First-principles data

PBEsol run on (100)-oriented AuKBr3 surface [C2/m], 5.4 Å thick film finished: calculated VBM–CBM gap = 0.56 eV